Computed values

Crystal  Space group  Case  Functional  Cutoff frequency for 50% of the phonon heat transport in 100 nm grains [cm⁻¹]  Cutoff frequency for 90% of the phonon heat transport in 100 nm grains [cm⁻¹]
ZnInAlTe4  I-4  T/K = 300  r²SCAN+rVV10  37  67
Cu6TaVS8  P-4m2  T/K = 300  DFT (r2SCAN)  49  76
LaAlO3  Imma  at 600 K  DFT (r2SCAN)  262  511
Rb2TiTeO6  R3  at 600 K  DFT (r2SCAN)  55  194
Zn2FeRh3O8  R-3m  T/K = 300  r²SCAN+U  100  225
CoCrSe2  Pmm2  T/K = 600  r²SCAN+rVV10  52  118
skutterudite CoAs3  -  T/K = 300  DFT (r2SCAN)  95  223
BaGeB2Se6  P1  at 300 K  DFT (r2SCAN)  41  128